Crystal	Symmetry	Case	Functional	Result
Ba2FeO2F2	No. 139	lattice parameters set to Sr2FeO2F2 values	r2SCAN	density of states N(E) averaged over approximately EF ± 0.2 eV 0.106 states/eV per atom; spin polarisation near the Fermi level -48.39 %; maximum site-projected spin moment 3.281 Bohr magnetons
Nb3CrC4	Pm-3m	+2% biaxial strain in the (001) plane	PBEsol	density of states N(E) averaged over approximately EF ± 0.2 eV 0.362 states/eV per atom; spin polarisation near the Fermi level 2.07 %; maximum site-projected spin moment 1.964 Bohr magnetons; strain energy 18.91 meV per atom; average in-plane stress (tensile positive) 13.66 GPa